{"formula": "tetragonal Ti2Ru2IrRhAl2", "sg": "I4mm", "case": "Co(Ir), 1 of 4 replaced", "xc": "PBEsol", "remark": "doubtful", "DOS near EF (about ±0.4 eV) [states/eV per atom]": 0.293}
{"formula": "rhombohedral ordered Sn0.25Ge0.75", "sg": "R3m", "case": "B(Ge) (next to 1 Ge and 3 Sn), 1 of 21 replaced", "xc": "PBE", "DOS near EF (about ±0.4 eV) [states/eV per atom]": 0.125}
{"formula": "trigonal MoP", "sg": "P3m1", "case": "W(Mo), doped at 1 in 18, biaxially strained by +1.2% in the (0001) plane", "xc": "PBEsol", "DOS near EF (about ±0.4 eV) [states/eV per atom]": 0.405}
{"formula": "RuAl2B6", "sg": "R-3m", "xc": "r²SCAN", "DOS near EF (about ±0.4 eV) [states/eV per atom]": 0.394}
{"formula": "PdAu2Ag", "sg": "P2/m", "case": "Mg substituting for Au (next to 2 Ag, 6 Au and 4 Pd), 6.25% Mg", "xc": "revPBE", "DOS near EF (about ±0.4 eV) [states/eV per atom]": 0.303}
{"formula": "rutile IrO2", "case": "H(i) (q = 0), 24-site supercell", "xc": "PBEsol", "DOS near EF (about ±0.4 eV) [states/eV per atom]": 0.437}
{"formula": "PtInAl", "sg": "F-43m", "xc": "LDA", "remark": "doubtful", "DOS near EF (about ±0.4 eV) [states/eV per atom]": 0.423}
{"formula": "orthorhombic ordered Ta0.375Nb0.625", "sg": "Pmmm", "xc": "optB88-vdW", "DOS near EF (about ±0.4 eV) [states/eV per atom]": 1.421}